At the r2SCAN+rVV10 level, the etch step (*O)3Si(OSi(CH3)3) + HCl(g) → (*O)2SiCl(OSi(CH3)3) + *OH (HCl breaking the Si-O back bond) on amorphous SiO<sub>2</sub> carrying 2.1 O-bound trimethylsilyl groups and 2.1 OH on each square nanometer (at the Si that starts bonded to O at 1.59, O at 1.61, O at 1.65 and O at 1.65 Å, whose 1.65 Å bond breaks, 1.45 nm² cell) (remark: one patch of a glass that a learned potential made; one site of one small amorphous model; charges from the smooth valence density) shows a transition-state Bader charge summed over all atoms of the incoming gas of -0.04 e and an overall Bader (AIM) charge on the atoms of gas-phase origin with the products adsorbed on the surface of -0.10 e.